Calculated properties

1. wurtzite GaN (space group P63mc), Tc on Ga's site, charge +2, spin 1, about C3v symmetry, nucleus: Ga with 4 N at 1.92 to 2.02 Å, 3.24 Å from the atom with the most spin, mean of 6 alike: DD-PBE0 on HSE06 geometries (remark: the isotropic part lacks core polarization) A_iso(⁶⁹Ga) 28.6 MHz, anisotropic part (A∥ − a_iso)/2 of the ⁶⁹Ga hyperfine interaction 3.19 MHz
2. monoclinic Ga2O3, Ge substituting for Ga next to N substituting for O, charge +1, spin 1/2, on the Ga site with 4 O at a mean 1.84 Å and the O site with 3 Ga at a mean 1.87 Å, about C1 symmetry, nucleus: Ga with 4 O at 1.83 to 1.86 Å, 3.42 Å from the atom with the most spin: PBEsol on HSE06 geometries (remark: the isotropic part lacks core polarization) A_iso(⁶⁹Ga) -10.9 MHz, anisotropic part (A∥ − a_iso)/2 of the ⁶⁹Ga hyperfine interaction 0.48 MHz